First-principles data

Within HSE06, ruthenium at an interstitial site in monoclinic hafnium dioxide (total magnetization (μB): 0 for q = 0, 1 for q = -1, metastable minimum for q = -1) (remark: one charge is never the lowest (negative U); from an extrapolated curve; such barriers missed their lab check, and real ones can be far lower) is found to have a classical e⁻ capture barrier (CCD curve crossing, q_initial = 0) of 0.03 eV and a Marcus-theory energy barrier to electron capture, initial charge 0 of 0.04 eV.